Sn4TiS4Se6 in P3m1, No. 156 / rev-vdW-DF2 (remark: doubtful: the gap is so narrow that the bands may be inverted) / directionally averaged hole effective mass (harmonic mean): 1.026 mₑ